Computed values

At the DFT-HSE06 level, the (10-10) surface of CaCu2Al in P63/mmc (7.3 Å film) shows a density of states N(E) averaged over approximately E_F ± 0.2 eV of 0.478 states/eV per atom. According to DFT-HSE06, the (11-20) hexagonal Au2 Cu1 Sn3 surface in P6322 (film thickness 11.1 Å) has a density of states N(E) averaged over approximately E_F ± 0.2 eV of 0.385 states/eV per atom. At the r2SCAN+D3(BJ)-ATM level, the (001) monoclinic Al2 Sc3 Zn4 surface in C2/m (film thickness 14.5 Å) shows a density of states N(E) averaged over approximately E_F ± 0.2 eV of 0.503 states/eV per atom. According to DFT-HSE06, the (10-10) hexagonal Mg1 Ni3 surface in P63/mmc (film thickness 8.9 Å) has a density of states N(E) averaged over approximately E_F ± 0.2 eV of 0.218 states/eV per atom, a degree of spin polarisation around E_F of 3.39 % and a largest local magnetic moment (spin contribution) of 0.970 μ_B. At the DFT-PBEsol level, the (101) tetragonal La1 Mg5 Sr4 surface in P4/mmm (film thickness 12.0 Å) shows a density of states N(E) averaged over approximately E_F ± 0.2 eV of 1.056 states/eV per atom. At the DFT-PBEsol level, rhombohedral Ni3 Si4 in R-3m shows a density of states N(E) averaged over approximately E_F ± 0.2 eV of 0.313 states/eV per atom. At the HISS level, tetragonal Au4 In1 Sr1 Zn1 in I-4m2 shows a density of states N(E) averaged over approximately E_F ± 0.2 eV of 0.320 states/eV per atom. At the DFT-r2SCAN level, the (010) orthorhombic Bi3 Ni1 surface in Pnma (film thickness 4.1 Å) shows a density of states N(E) averaged over approximately E_F ± 0.2 eV of 0.479 states/eV per atom. At the DFT-PBEsol level, the (110) tetragonal Hf1 Zn8 surface in I4/mmm (film thickness 11.7 Å) shows a density of states N(E) averaged over approximately E_F ± 0.2 eV of 0.397 states/eV per atom. According to HISS, the (010) surface of Co3PdNi6 in P21/m (7.0 Å film) has a density of states N(E) averaged over approximately E_F ± 0.2 eV of 0.170 states/eV per atom, a degree of spin polarisation around E_F of 15.36 % and a largest local magnetic moment (spin contribution) of 2.258 μ_B. According to AM05, the (100) tetragonal Ga2 S4 Sb1 surface in I4/m (film thickness 14.4 Å) has a density of states N(E) averaged over approximately E_F ± 0.2 eV of 0.654 states/eV per atom. According to DFT-PBEsol, the (010) double perovskite La2NiRuO6 surface (film thickness 8.5 Å) has a density of states N(E) averaged over approximately E_F ± 0.2 eV of 0.463 states/eV per atom, a degree of spin polarisation around E_F of -35.07 % and a largest local magnetic moment (spin contribution) of 1.309 μ_B. According to HSE12s+SOC, the (100) orthorhombic Mo3 Nb2 Ta1 surface in Pmma (film thickness 9.1 Å) (remark: doubtful) has a density of states N(E) averaged over approximately E_F ± 0.2 eV of 0.688 states/eV per atom. According to DFT (LDA), AuAgIn4 in P4/mmm has a density of states N(E) averaged over approximately E_F ± 0.2 eV of 0.351 states/eV per atom. At the DFT-PBEsol level, the (100) monoclinic Al2 Ni1 surface in C2/m (film thickness 19.3 Å) (remark: doubtful) shows a density of states N(E) averaged over approximately E_F ± 0.2 eV of 0.488 states/eV per atom. According to DFT-PBEsol, the (11-20) rhombohedral Al4 Ge2 Ni1 Y1 surface in R-3m (film thickness 10.2 Å) has a density of states N(E) averaged over approximately E_F ± 0.2 eV of 0.331 states/eV per atom. At the SOGGA level, Cu2InSn in Pmmn shows a density of states N(E) averaged over approximately E_F ± 0.2 eV of 0.345 states/eV per atom. According to DFT-PBEsol, orthorhombic Al1 Ga2 Ru3 in Cmmm has a density of states N(E) averaged over approximately E_F ± 0.2 eV of 0.839 states/eV per atom, a shear modulus (VRH average) of 108.8 GPa, a VRH-averaged elastic modulus E of 281.3 GPa, a Poisson's ratio from the Hill-averaged bulk and shear moduli of 0.293, a polycrystalline P-wave velocity of 6.164 km/s and a polycrystalline shear wave velocity of 3.334 km/s. At the DFT-r2SCAN level, the (10-11) surface of Ir4Ni in R-3m (7.0 Å film) shows a density of states N(E) averaged over approximately E_F ± 0.2 eV of 1.355 states/eV per atom. At the DFT-PBEsol level, the (100) tetragonal Ba1 Co1 Ni1 P2 surface in I-4m2 (film thickness 3.8 Å) shows a density of states N(E) averaged over approximately E_F ± 0.2 eV of 0.974 states/eV per atom. At the mBEEF level, the (10-10) hexagonal Al3 Au1 Si2 Y3 surface in P-62m (film thickness 12.0 Å) shows a density of states N(E) averaged over approximately E_F ± 0.2 eV of 0.394 states/eV per atom. At the DFT (LDA) level, the (001) monoclinic Ag4 In2 Zn1 surface in C2/m (film thickness 14.6 Å) (remark: doubtful) shows a density of states N(E) averaged over approximately E_F ± 0.2 eV of 0.346 states/eV per atom. According to r2SCAN+SOC, the (110) tetragonal Ru1 W8 surface in I4/mmm (film thickness 13.3 Å) has a density of states N(E) averaged over approximately E_F ± 0.2 eV of 0.821 states/eV per atom. At the DFT-r2SCAN level, a (110) surface slab of B1 C3 Sc3 (about 12 Å thick, orientation given in the ordered crystal's axes, with magnesium in place of the outermost scandium) shows a density of states N(E) averaged over approximately E_F ± 0.2 eV of 0.366 states/eV per atom.